Compound; System; Functional; Remark; Initial-state O 1s binding-energy shift (relative to its element's mean in the defect-free film) [eV]; Initial-state O 1s binding-energy shift (relative to the same atom without the defect) [eV]
amorphous form of InGaZnO4; "O atom (bonded to 3 In; 3.77 Å from the defect) at interstitial H (charge +1; as a hydroxyl; nearest metals In at 2.4 Å, Zn at 2.5 Å, Zn at 2.6 Å, In at 2.6 Å and Ga at 2.7 Å)"; r2SCAN; "not checked against measurements; a learned potential made the glass; without the cell's charged background, about 0.2 eV higher per unit of positive charge; with the core hole its sign may differ"; -0.42; 0.10
amorphous In-Ga-Zn oxide (In:Ga:Zn = 3:1:1); "O atom (bonded to 2 In and 1 Zn; 2.14 Å from the defect) at interstitial H (charge +1; as a hydroxyl; nearest metals Ga at 2.5 Å, Zn at 2.6 Å, In at 2.7 Å, In at 2.9 Å and In at 3.1 Å)"; r2SCAN; "not checked against measurements; a learned potential made the glass; without the cell's charged background, about 0.2 eV higher per unit of positive charge; with the core hole its sign may differ"; -0.02; 0.29
amorphous In-Ga-Zn oxide (In:Ga:Zn = 1:1:2); "O atom (bonded to 1 In, 1 Ga and 2 Zn; 3.21 Å from the defect) at interstitial H (charge -1; as a hydroxyl; nearest metals Zn at 2.5 Å, Zn at 2.6 Å, Ga at 2.9 Å, In at 3.4 Å and Ga at 3.5 Å)"; r2SCAN; "not checked against measurements; a learned potential made the glass; metals trap two of the electrons, and in HSE06 such forms are almost never as stable as charge +1; without the cell's charged background, about 0.2 eV higher per unit of positive charge; with the core hole its sign may differ"; -0.08; 0.04
amorphous In-Zn-O with In:Zn = 1:3; "O atom (bonded to 1 In and 3 Zn; 3.05 Å from the defect) (the lower in shift of 2 such) at an O vacancy (charge 0; the missing O was bonded to 1 In and 3 Zn; nearest metals Zn at 1.4 Å, Zn at 1.8 Å, In at 2.0 Å, Zn at 2.5 Å and Zn at 3.1 Å)"; r2SCAN; "not checked against measurements; a learned potential made the glass; the structure isn't a minimum in HSE06; with the core hole its sign may differ"; 0.30; 0.11